Simulation summary

Q: What does DFT-r2SCAN give for orthorhombic WMoCr2Rh6 [Amm2]?
A: The formation energy ΔEcp relative to the most competing phases is 25 meV per atom and the DOS at EF is 0.69 per eV per atom.

Task: estimate the DFT-r2SCAN result for orthorhombic Tl3Mg2F7 [Cmmm].
Answer: theoretical direct band gap 3.76 eV

Q: What does r2SCAN+D4 give for triclinic NbTeICl2 [P-1]?
A: The E_f is -1.03 eV/atom.

Task: estimate the r2SCAN+U fit to orders result for cubic Rb8Mn4F19 [Pm-3m] (transition: Curie).
Answer: TC^MFA (total-energy mapping) 192 K, Curie-Weiss temperature from energy mapping -192 K, magnon bandwidth W from a fit to the energies of magnetic configurations 35 meV and spin-wave stiffness D from energy mapping 134 meV Å²

Task: estimate the DFT-r2SCAN result for orthorhombic MgPtSi [Pnma].
Answer: volume per atom 16.0 Å³/atom

Q: What does DFT-PBE give for B2 HfOs?
A: The theoretical E_gap is 0.00 eV.

Q: What does DFT-PBE give for orthorhombic Ti3Sn [Cmcm] (no spin)?
A: The G is 41 GPa and the modulus of elasticity in tension is 111 GPa.

Q: What does DFT-r2SCAN give for K2FeO4 [C2/m]?
A: The mass density is 2.85 g cm⁻³ and the cohesive energy is 4.08 eV/atom.
Experiment gives K2FeO4 (Pnma) a density of 2.829 g/cm³.

Q: What does r2SCAN+rVV10 give for orthorhombic PdPt3Se4 [Cmmm]?
A: The bulk modulus B is 114 GPa.

Q: What does r2SCAN+U give for monoclinic Mn2Al2O7 [C2/m]?
A: The mass density is 4.15 g cm⁻³.

Task: estimate the r2SCAN+rVV10 result for Pb4S3Br2 [Cmcm].
Answer: volume per atom 28.9 Å³/atom

Q: What does DFT-r2SCAN give for ZnPtO3 [R-3]?
A: The net spin moment is 0.00 μB/atom.

Q: What does DFT-r2SCAN give for monoclinic Li5V3O8 [C2]?
A: The mass density is 3.86 g cm⁻³, the formation energy ΔEcp relative to the most competing phases is 51 meV per atom and the cohesive energy is 5.31 eV/atom.

Q: What does r2SCAN+rVV10 give for trigonal LiCrVTe3 [P-31m]?
A: The maximum on-site magnetic moment is 3.24 μ_B, the magnetization is 0.26 T, the spin polarization ratio at the Fermi energy (absolute value) is 82 % and the energy change from FM to the most stable non-FM ordering is -24 meV per magnetic atom.

Q: What does DFT-r2SCAN give for tetragonal K2NbI4F2 [I4/mmm] (bands: r2scan)?
A: The bandwidth W of the frontier d manifold is 0.46 eV, the maximum hopping amplitude t_max of the frontier d bands is 0.055 eV and the spread of the on-site energies of the frontier d orbitals is 0.00 eV.

Task: estimate the DD-r2SCANH with spin-orbit coupling result for monoclinic CuP2 [P2_1/c].
Answer: lowest direct band-to-band transition energy minus band gap in DD-r2SCANH 0.01 eV

Q: What does DFT-r2SCAN give for monoclinic MgS2O7 [P2_1]?
A: The volume per atom is 13.4 Å³/atom.

Q: What does DFT-r2SCAN give for LuTa2B6 [P6/mmm]?
A: The G is 227.9 GPa and the modulus of elasticity in tension is 534 GPa.

Task: estimate the DFT-r2SCAN result for monoclinic CuGaGe2N4 [Pc].
Answer: volume per atom 11.2 Å³/atom

Task: estimate the HSEsol result for trigonal K2NaRhCl6 [P-3m1].
Answer: net spin moment 0.00 μB/atom

Q: What does DFT-PBE give for monoclinic HfWO5 [C2/c]?
A: The volume per atom is 17.8 Å³/atom.

Q: What does DFT-HSE06 give for tetragonal AgGa5Te8 [P-42m]?
A: The theoretical E_gap is 1.02 eV.

Task: estimate the r2SCAN+rVV10 result for orthorhombic Tl2Cd2ICl5 [Imm2].
Answer: E_f -1.22 eV/atom

Task: estimate the r2SCAN+rVV10 result for tetragonal TaNbS [P4mm].
Answer: theoretical E_gap 0.00 eV

Task: estimate the r2SCAN+U result for triclinic AgMoF6 [P-1].
Answer: volume per atom 15.5 Å³/atom

Task: estimate the DFT-r2SCAN result for monoclinic AuAsO4 [C2/c].
Answer: mass density 6.06 g cm⁻³, formation energy ΔEcp relative to the most competing phases -45 meV per atom and cohesive energy 3.75 eV/atom

Task: estimate the an optimally tuned hybrid (PBE-based, with a spin-orbit correction) result for trigonal Li2ZrN2 [P-3m1].
Answer: theoretical difference between the minimum direct gap and the fundamental gap with the optimally tuned hybrid functional 0.75 eV

Task: estimate the r2SCAN+rVV10 result for Rb3LuBr6 [R-3c].
Answer: net spin moment 0.00 μB/atom

Task: estimate the DFT-PBE result for BaPtSi [I41md].
Answer: mass density 7.91 g cm⁻³, cohesive energy 4.76 eV/atom and DOS at EF 0.40 per eV per atom

Task: estimate the r2SCAN+rVV10 result for orthorhombic Ba2AsF [Fdd2].
Answer: E_f -2.29 eV/atom

Q: What does r2SCAN+U give for triclinic TbMnWO6 [P1]?
A: The volume per atom is 12.4 Å³/atom.

Q: What does DFT-PBE give for cubic Y3ScIn4 [Im-3m]?
A: The volume per atom is 25.8 Å³/atom.